Computed values

Task: estimate the r2SCAN+rVV10 result for Ba₂SnS₄ in P2₁/c.
Answer: gap slope with pressure 21.3 meV/GPa, computed gap slope with log volume -0.81 eV, computed least direct gap slope with log volume -0.81 eV and hydrostatic bulk modulus 38.2 GPa

Task: estimate the r2SCAN meta-GGA result for K₂ReF₈ in Pnma.
Answer: bulk modulus 27 GPa

Q: What does HSE06 hybrid DFT give for K₂SiO₂S in P1̄?
A: The computed least direct gap is 4.82 eV and the computed band gap with spin-orbit coupling is 4.78 eV.

Task: estimate the r2SCAN meta-GGA result for Y₃CoGa₃Ge₂ in P6̄2m.
Answer: states at the Fermi level per eV per atom of its element (Y 4d) 0.38, states at the Fermi level per eV per atom of its element (Co 3d) 0.54, states at the Fermi level per eV per atom of its element (Ga 4s) 0.028, states at the Fermi level per eV per atom of its element (Ga 4p) 0.13, states at the Fermi level per eV per atom of its element (Ge 4s) 0.019 and states at the Fermi level per eV per atom of its element (Ge 4p) 0.087

Q: What does r2SCAN meta-GGA give for Np2PuS6 in Immm?
A: The site moments (Np) is 2.95 μB and the site moments (Pu) is 4.11 μB.

Q: What does r2SCAN+rVV10 give for NaPb₂NpTe₄ in P2/m?
A: The electron effective mass is 3.70 m_e.

Q: What does r2SCAN meta-GGA give for Y2(SeO3)3 in P-1?
A: The volume is 15 Å³/atom.

Task: estimate the r2SCAN meta-GGA result for Ti₂Mn₂Ir₂ZnAl in P4̄m2.
Answer: mean Bader charge (Ti) 1.38 e, mean Bader charge (Mn) 0.27 e, mean Bader charge (Ir) -2.54 e, mean Bader charge (Zn) 0.05 e and mean Bader charge (Al) 1.71 e

Q: What does r2SCAN+U give for Na₆VF₈ in Fm3̄m?
A: The computed least direct gap is 2.23 eV.

Q: What does r2SCAN meta-GGA give for La₂Au₃Ge₅ in Ibam?
A: The resistivity times mean free path along worst axis is 46.6 ×10⁻¹⁶ Ω m².

Task: estimate the r2SCAN meta-GGA result for TlTaWO₆ in Ima2.
Answer: mean Bader basin volume (Tl) 33.9 Å³, mean Bader basin volume (Ta) 9.0 Å³, mean Bader basin volume (W) 8.9 Å³ and mean Bader basin volume (O) 14.7 Å³

Task: estimate the r2SCAN meta-GGA result for Sr₂MgAg₃In₄ in P4̄m2.
Answer: absorption of a small sphere in water (400 to 700 nm) 31 μm²/μm³ and absorption of a small sphere in water (700 to 1350 nm) 4.1 μm²/μm³